DFT results

At the optB88-vdW//r2SCAN+rVV10 level, an inhibitor layer of benzaldehyde (bound by benzaldehyde → C7H5O* + ½ H2) on clean copper (111) surface (1.48 nm² supercell) (remark: r2SCAN+rVV10 missed its lab check on layers' densities and losses; this layer may not form) shows a ΔE_rxn per added molecule, 0 → 0.7 nm⁻² of 0.03 eV, a ΔE_rxn per added molecule, 0.7 → 1.3 nm⁻² of -0.06 eV, a ΔE_rxn per added molecule, 1.3 → 2 nm⁻² of -0.24 eV, a ΔE_rxn per added molecule, 2 → 2.7 nm⁻² of -0.35 eV, a ΔE_rxn per added molecule, 2.7 → 3.4 nm⁻² of -0.51 eV and a ΔE_rxn per added molecule, 3.4 → 4 nm⁻² of -0.69 eV.